Simulation summary

formula & symmetry & system & method & remark & result \\
\hline
monoclinic Cu$_2$HgSnSTe$_3$ & Cm & +3% [010] uniaxial strain & BEEF-vdW & - & density of states within about 0.2 eV of the Fermi energy 0.061 states/eV per atom \\
tetragonal V$_5$S$_4$ & I4/m & -0.5% [001] uniaxial strain & vdW-DF2 & - & density of states within about 0.2 eV of the Fermi energy 0.652 states/eV per atom \\
rhombohedral RbIn$_2$TiCl$_6$ & R3 & - & PBEsol & - & density of states within about 0.2 eV of the Fermi energy 0.668 states/eV per atom; degree of spin polarisation around E$_F$ 100 %; largest local spin magnetic moment μ$_{spin}$ 0.872 Bohr magnetons \\
tetragonal TaRu & P4/mmm & -0.75% [001] uniaxial strain & WC & - & density of states within about 0.2 eV of the Fermi energy 1.014 states/eV per atom; average band velocity magnitude at E$_F$ 4.736 10⁵ m/s \\
Hf₃SSeTe₄ & P3m1 & -0.8% equibiaxial strain in (0001) & mTASK & - & density of states within about 0.2 eV of the Fermi energy 0.097 states/eV per atom \\
WFe3Si2 & P4/mmm & at 12 GPa & vdW-DF2 & - & density of states within about 0.2 eV of the Fermi energy 0.450 states/eV per atom \\
1T-platinum diselenide & - & +0.5% [11$\bar{2}$0] uniaxial strain & r2SCAN+D3(BJ) & - & density of states within about 0.2 eV of the Fermi energy 0.166 states/eV per atom; average band velocity magnitude at E$_F$ 3.480 10⁵ m/s; E$_{strained}$ − E$_{unstrained}$ 0.249 meV/atom; applied uniaxial stress (σ > 0 for tension) 0.622 GPa \\
Ca4S3 & R-3m & - & MVS & - & density of states within about 0.2 eV of the Fermi energy 0.125 states/eV per atom \\
orthorhombic ScHfAu$_4$Si$_2$ & Amm2 & (001) in-plane biaxial strain of -0.8% & optB88-vdW & - & density of states within about 0.2 eV of the Fermi energy 0.293 states/eV per atom \\
trigonal IrCu$_4$Ag & P3m1 & uniaxial ε_[11$\bar{2}$0] = +3%, ε$_⊥$ = 0 & HISS & doubtful: the average over energy may be far from the value at the Fermi level itself, and can even change the other way & density of states within about 0.2 eV of the Fermi energy 0.343 states/eV per atom \\
orthorhombic In$_3$BP$_4$ & Imm2 & (001) in-plane biaxial strain of +1.2% & r2SCAN & - & density of states within about 0.2 eV of the Fermi energy 0.035 states/eV per atom; E$_{strained}$ − E$_{unstrained}$ 1.665 meV/atom; average of the two in-plane principal stresses (tension taken as positive) 1.033 GPa \\
tetragonal HfTiGe & P4/nmm & (110) in-plane biaxial strain of +2% & r2SCAN & - & density of states within about 0.2 eV of the Fermi energy 0.760 states/eV per atom; E$_{strained}$ − E$_{unstrained}$ 12.90 meV/atom; average of the two in-plane principal stresses (tension taken as positive) 5.846 GPa \\
orthorhombic ZrTi$_5$AlAs$_2$ & Amm2 & - & OFR2 & - & density of states within about 0.2 eV of the Fermi energy 0.432 states/eV per atom \\
1T-niobium diselenide & - & -1.2% [11$\bar{2}$0] uniaxial strain & mBEEF & - & density of states within about 0.2 eV of the Fermi energy 0.577 states/eV per atom; average band velocity magnitude at E$_F$ 4.696 10⁵ m/s \\
monoclinic Mg$_2$Ge$_3$ & C2/m & - & HISS & doubtful & density of states within about 0.2 eV of the Fermi energy 0.277 states/eV per atom \\
tetragonal PbSnBeSe$_3$ & I4mm & - & PBEsol+SOC & - & density of states within about 0.2 eV of the Fermi energy 0.101 states/eV per atom \\